DFT results

Q: What does r2SCAN+D3(BJ) give for a freestanding sheet of rhombohedral CdCl2 (R-3m, #166) (1-layer)?
A: The ionization potential is 8.4 eV.

Q: What does DFT (PBEsol) give for N on the O site (NO) (4-fold site) in monoclinic InCu7O4 (P2/m, #10) (1 in every 8 substituted)?
A: The substitution energy is 1.9 eV.

Q: What does HSE06+D3(BJ) give for the cubic CdO (110) surface (F-43m, #216) (t_film = 7.2 Å)?
A: The calculated smallest direct gap is 1.741 eV.
Experiment gives bulk CdO (Fm-3m) a smallest direct gap of 2.35 eV (295 K).

Q: What does DFT (PBEsol) give for the NaCl-type YAs (001) surface (t_film = 14.6 Å)?
A: The density of states within about 0.2 eV of the Fermi level is 0.105 states/eV per atom.

Task: estimate the DFT (PBEsol) result for monoclinic GeSi3 (Cm, #8).
Answer: bulk modulus 88 GPa

Q: What does r2SCAN meta-GGA give for orthorhombic KPbP (Imma, #74)?
A: The formation energy is -0.1 eV per atom.

Q: What does DFT (PBE) give for TiPtSi2 (Pmc21)?
A: The elastic Debye temperature is 291.0 K.

Q: What does DFT (PBEsol) give for Pb substituting for Al (site 2 of 2) in D022 NbAl3 (I4/mmm) (1 in 27) (remark: doubtful: the average over energy may be far from the value at the Fermi level itself, and can even change the other way)?
A: The density of states within about 0.4 eV of the Fermi level is 0.171 states/eV per atom.

Q: What does PBEsol+D3(BJ) give for a neutral N vacancy (next to 1 Ge and 2 Si) in GeSi5N8 (I-4) (28-atom cell, from the pure elements) (remark: doubtful: it includes the strain energy of another functional's geometry)?
A: The formation energy is 4.4 eV.

Task: estimate the PET-OMat-S (machine-learned potential) result for monoclinic Ga5P2NAs2 (Pm, #6).
Answer: formation energy -0.3 eV per atom

Task: estimate the LDA+SOC result for a freestanding sheet of rhombohedral BiSbSTe2 (R3m, #160) (1-layer).
Answer: ionization potential 5.2 eV

Q: What does DFT (PBE) give for SiGe2C2 (Cm)?
A: The formation energy is 0.8 eV per atom.

Q: What does DFT (PBE) give for Al on the Si site (AlSi) (next to 2 C) in orthorhombic Si4CGe3 (Amm2, #38) (1 in every 16 substituted)?
A: The substitution energy is -1.0 eV.

Task: estimate the PBE+D3(BJ)-ATM result for trigonal InGa3TeSe3 (P3m1, #156).
Answer: calculated gap between filled and empty levels 0.000 eV

Task: estimate the DFT (PBE) result for P on the N site (PN) (next to 4 Hf and 2 Zr) in triclinic HfZrN2 (P-1, #2) (1 in every 16 substituted) (remark: doubtful).
Answer: substitution energy 2.9 eV

Task: estimate the r2SCAN meta-GGA result for BaAlSi (P-6m2).
Answer: density of states within about 0.4 eV of the Fermi level 0.485 states/eV per atom

Q: What does DFT (PBEsol) give for the monoclinic GaAl6 (100) surface (C2/m, #12) (t_film = 14.1 Å)?
A: The mean distance to the nearest neighbour is 2.786 Å, the distance between the film's outermost nuclei is 13.23 Å and the shortest distance between two atoms is 2.752 Å.

Q: What does r2SCAN+rVV10 give for the neutral S vacancy (VS) in hexagonal MoSSe (P-6m2, #187) (24-atom supercell, referenced to the pure elements) (remark: doubtful: it includes the strain energy of another functional's geometry)?
A: The formation energy is 3.5 eV.

Q: What does PET-OMat-S (machine-learned potential) give for a neutral interstitial N atom (N_i) in bcc Fe (Im-3m, #229) (32-atom supercell, referenced to the pure elements)?
A: The formation energy is 0.2 eV.

Q: What does DFT (PBEsol) give for the trigonal Ga2PAs (11-20) surface (P3m1, #156) (t_film = 3.9 Å)?
A: The surface energy is 0.6 J/m².

Q: What does DFT (PBE) give for the orthorhombic Cu2ClBr (010) surface (Pmc21, #26) (t_film = 6.6 Å)?
A: The electron affinity is 3.1 eV.

Q: What does PET-MAD-S 1.6 (machine-learned potential) give for PtCuAl3 (P3m1)?
A: The volume is 15 Å³ per atom.

Q: What does optB88-vdW give for Ta on the vanadium site (Ta_V) in rhombohedral VCrCSi (R3m, #160) (Ta doping level: 14.3%)?
A: The density of states within about 0.4 eV of the Fermi level is 0.823 states/eV per atom, the spin polarisation near the Fermi level is 2.06 %, the net spin moment of the cell is 4.893 μB and the largest spin moment on one atom is 1.672 μB.

Q: What does HSE03 give for a freestanding sheet of O1-NiO2 (P-3m1, #164) (1-layer)?
A: The electron affinity is 6.9 eV.